Simulation summary

crystal & symmetry & case & functional & remark & ⁶⁹Ga isotropic hyperfine coupling [MHz] & anisotropic part (A∥ − a$_{iso}$)/2 of the ⁶⁹Ga hyperfine interaction [MHz] \\
\hline
wurtzite GaN & P6$_{3}$mc, #186 & Rh$_{\mathrm{i}}$ center, charge +1, spin 1, about C3v symmetry, nucleus: Ga with 4 N at 1.94 to 1.96 Å, 3.95 Å from the atom with the most spin, mean of 3 alike & HSE06 & the isotropic part lacks core polarization & 21.7 & 2.25 \\
monoclinic Ga$_{2}$O$_{3}$ & - & (Ti$_{\mathrm{Ga}}$ + F$_{\mathrm{O}}$) complex, charge +1, spin 1/2, on the O site with 3 Ga at a mean 1.91 Å and the Ga site with 6 O at a mean 2.00 Å, about C1 symmetry, nucleus: Ga with 4 O at 1.83 to 1.88 Å, 3.45 Å from the atom with the most spin & PBEsol on HSE06 geometries & rough, as it's sensitive to the k-mesh; the isotropic part lacks core polarization & 20.8 & 0.50 \\